Simulation summary

| compound | symmetry | case | functional | computed lowest direct bandgap [eV] | lab value |
|---|---|---|---|---|---|
| GaAlIn2O6 | No. 146 | under biaxial strain of +1.2% in the (0001) plane | DFT (LDA) | 1.782 | - |
| AlInPAs | No. 25 | - | revPBE+D3(BJ) | 1.256 | - |
| CdTe | - | [111] axis strained by +1%, remaining dimensions unchanged | DFT-PBE | 0.542 | unstrained CdTe (F-43m): band gap 1.56 eV (bulk) |
| SnSi3O8 | No. 10 | - | GW (G0W0 from PBE) | 5.358 | - |
| vacancy-ordered double perovskite SnRb2Br6 | - | - | HSE06@PBE | 2.303 | - |
| MoWTe4 | No. 187 | - | DFT (LDA) | 0.924 | - |
| Cu6Hg3As4S12 | R3 | -3% uniaxial strain along [0001] | DFT-PBEsol | 0.371 | - |
| PbSiC2 | P-4m2 | - | GW (G0W0 from LDA) | 1.500 | - |
| GeSi2N4 | Pm | - | DFT-PBE | 3.555 | - |
| SnSi4C5 | No. 156 | under biaxial strain of -1.2% in the (0001) plane | GW (G0W0 from PBE) | 2.992 | - |
| ZrMgO3 | No. 8 | under biaxial strain of -1.2% in the (001) plane | DFT (r2SCAN) | 3.510 | - |
| 8H-ZnS | - | under biaxial strain of +2% in the (0001) plane | HSE06@PBE | 3.168 | unstrained ZnS (8H, P63mc): band gap 3.83 eV |
| wurtzite MgTe | - | +1.5% biaxial strain in (0001), no Poisson relaxation | GW (G0W0 from PBE) | 3.331 | unstrained MgTe (β, wurtzite, P63mc): band gap 3.49 eV (direct) |
| Sc3GaO6 | No. 146 | - | WC | 4.353 | - |
| InTlSe2 | No. 140 | - | DFT (LDA) | 0.156 | smallest direct gap 1.36 eV (TlSe type, single crystal, forbidden direct transition, extrapolated to zero pressure, optical absorption) |
| ZrO2 | No. 137 | - | SCAN | 4.802 | ZrO2 (tetragonal, P42/nmc): smallest direct gap 5.87 eV (film, nanostructure, 5 nm layers in Al2O3 nanolaminate, Al2O3 absorption subtracted, optical transmission and reflection) |